First-principles data

Crystal & Case & Functional & Remark & Base-10 logarithm of the unimolecular rate constant from the adsorbed state in s⁻¹ at 250 °C \\
\hline
methylated amorphous SiO2 (a model of SiOCH), with 2.8 Si-CH3 and 1.4 OH per nm² & reaction O-[C3H9Si]* + Ru(EtCp)2 → O-Ru(EtCp)* + [C3H9Si]EtCp (Ru(EtCp)2 = bis(ethylcyclopentadienyl)ruthenium) at a full inhibitor layer of (dimethylamino)trimethylsilane (bound by SiMe3(NMe2) + H* → SiC3H9* + C2H7N; 0.7 per nm²), 1.45 nm² cell, gas at 10 Pa & transition-state theory on optB88-vdW//r²SCAN+rVV10 & not checked against measurements; a higher saddle may lie on the way; from a constrained structure, not a true saddle; one patch of a glass that a learned potential made; the slab may have a lower form; with estimated vibrations & -22.0 \\